Calculations on Hg2MnTcF12 (C2/m, No. 12) with r²SCAN+D3(BJ) yield a mean distance from Tc to its 6 nearest neighbours of 1.938 Å and a mean distance from Mn to its 6 nearest neighbours of 1.815 Å.